First-principles data

Compound, Case, Theory, Remark, Energy of the segregated solute minus that of the solute on a substitutional site in bulk MoSi₂ [eV]
C11b MoSi₂ with Cl substituted on Mo sites at the (112)[1-10] symmetric tilt grain boundary, "substituting on the most open Mo site, one solute atom per 0.82 nm²", r2SCAN, not checked against measurements; the solute relaxes over 1 Å off that site, -2.13